Simulation summary

Task: estimate the DFT-PBE result for cubic perovskite RbPbI₃.
Answer: crystal density 4.292 g/cm³, average nearest-neighbor distance 3.458 Å, unit cell dimension a 6.387 Å and Rb-site bond length averaged over the 12 nearest neighbours 4.516 Å

Task: estimate the rev-vdW-DF2 result for trigonal Ge2 S5 Sb1 Sc1 (P3m1) (remark: doubtful).
Answer: directionally averaged hole effective mass (harmonic mean) 1.138 mₑ

Q: What does PET-OMat-S+D3(BJ) (machine-learned potential) give for orthorhombic Al1 B7 N8 (Cmm2) (-3% [001] uniaxial strain)?
A: The atomic volume is 9.1 Å³ per atom.

Q: What does MACE-MPA-0 (machine-learned potential) give for monoclinic As4 Cr3 Mn1 (P2/m)?
A: The bulk elastic modulus is 78 GPa.

Task: estimate the DFT-PBEsol result for trigonal Ga6 N5 P1 (P31m) (+0.5% (0001) biaxial strain).
Answer: strain energy E_s 0.708 meV/atom and mean in-plane stress (negative in compression) 1.763 GPa

Q: What does MACE-MPA-0+D3(BJ) (machine-learned potential) give for monoclinic S3 Zr1 (P2₁/m) (-2% (001) biaxial strain) (remark: without LO-TO splitting)?
A: The highest Γ-point phonon frequency is 490 cm-1.
As measured, unstrained S3 Zr1 (P21/m) has a highest zone-centre phonon of 530 cm⁻¹ (298 K, Ag mode, Raman).

Q: What does PBE+D3(BJ) give for trigonal S1 Se7 Sn1 W3 (P3m1) (-2.4% (0001) biaxial strain)?
A: The atomic volume is 20.2 Å³ per atom.

Q: What does PBE+D3(BJ) give for hexagonal Re1 Se8 W3 (P6̄m2)?
A: The unit cell dimension a is 3.275 Å, the unit cell dimension c is 25.47 Å, the crystal density is 9.613 g/cm³, the average nearest-neighbor distance is 2.531 Å, the minimum distance from Se to its nearest neighbors is 2.522 Å and the longest Se bond length in the first coordination shell is 2.535 Å.